## Nd2O2Se [P-3m1]
HSE06 results
remark: 4f levels left out
calculated bandgap energy: 3.13 eV

## C15 ScAl2
r2SCAN results
average volume per atom: 17.9 Å^3/atom

## Pb2SnF6 [#63]
r²SCAN+rVV10 results
average volume per atom: 17.6 Å^3/atom

## KCu3Se2 [#160]
r2SCAN results
mass density: 5.35 g cm⁻³
cohesive energy per atom: 3.35 eV/atom
DOS at the Fermi level: 0.033 per eV per atom